the gas-phase reaction CH3CH(CH3)OH → CH3CHCH2 + H2O
functional: ωB97M(2)//PBE0-D3(BJ)
remark: not checked against measurements
reaction enthalpy at 298 K: 57.7 kJ/mol

the gas-phase reaction ZnH(CF3) → Zn + CHF3
functional: PBE0-D3(BJ)
remark: not checked against measurements
reaction enthalpy at 298 K: -44.4 kJ/mol
reaction entropy at 298 K and 1 bar: 107 J/(mol K)

the gas-phase reaction Si(CH3)3(N(C(CH3)(NCH(CH3)2))(CH(CH3)2)) → Si(CH3)3(N(C(CH3)(NH))(CH(CH3)2)) + CH3CHCH2
functional: ωB97M(2)//PBE0-D3(BJ)
remark: not checked against measurements; a species has a lower, rearranged form
reaction enthalpy at 298 K: 77.4 kJ/mol

gas-phase reaction between ZrF₄ and SiH₃ yielding ZrF₃ and SiH₃F by abstraction
functional: ωB97M-V//ωB97X-D3(BJ)
remark: this method missed its lab check on transition metals' reaction enthalpies
reaction enthalpy at 298 K: 17.9 kJ/mol
Gibbs energy of reaction at 100 °C and 1 bar: 13.6 kJ/mol
Gibbs energy of reaction at 200 °C and 1 bar: 13.0 kJ/mol
Gibbs energy of reaction at 300 °C and 1 bar: 12.7 kJ/mol
Gibbs energy of reaction at 400 °C and 1 bar: 12.6 kJ/mol

vapor-phase conversion of WOCl₄ and SiH₂I₂ into WOCl₃I and SiH₂ClI by exchange of ligands
functional: PBE0-D3(BJ)//ωB97X-D3(BJ)
remark: not checked against measurements
reaction enthalpy at 298 K: -3.7 kJ/mol

gas-phase reaction dmbd → CH3C(CH2)CCH2 + CH3, dmbd: 2,3-dimethylbutadiene
functional: r²SCAN-D4//PBE0-D3(BJ)
reaction enthalpy at 298 K: 342.0 kJ/mol

gas-phase reaction Hf(N(CH3)2)3Cp + SiH3OH → Hf(N(CH3)2)2(OSiH3)Cp + HN(CH3)2, second reactant: a molecular model of a lone silanol, in its smallest model; surface modeled: silica
functional: PW6B95-D3(BJ)//ωB97X-D3(BJ)
remark: not checked against measurements
reaction enthalpy at 298 K: -95.9 kJ/mol

vapor-phase oxidative addition (OA) step MoCl₄ + N₂H₄ → Mo(NH₂)₂Cl₄
functional: CCSD(T)//ωB97X-D3(BJ)
remark: the same calculation in ωB97M-V missed its lab check on transition metals' reaction enthalpies; the path may end in a higher isomer of the product
reaction enthalpy at 298 K: -110.9 kJ/mol

gas-phase reaction SiH3OH → SiH2OH + H
functional: r²SCAN+rVV10//PBE0-D3(BJ)
remark: not checked against measurements
reaction enthalpy at 298 K: 367.5 kJ/mol

gas-phase reaction between SiBr₄ and SiH₃ yielding SiBr₃ and SiH₃Br by abstraction
functional: PBE0-D3(BJ)//ωB97X-D3(BJ)
reaction enthalpy at 298 K: -19.9 kJ/mol

gas-phase reaction Al(EtCp)Cl2 → Al(cyclo[C(CH2)CHCHCHCH])Cl2 + CH3
functional: ωB97M-V//PBE0-D3(BJ)
remark: not checked against measurements
reaction enthalpy at 298 K: 340.2 kJ/mol

gas-phase reaction Al(CH3CH(CH2)CH3)2(N(CH3)2) → Al(CH3CH(CH2)CH3)(N(CH3)2)(CH3) + CH3CHCH2
functional: CCSD(T)//PBE0-D3(BJ)
remark: not checked against measurements
reaction enthalpy at 298 K: 77.1 kJ/mol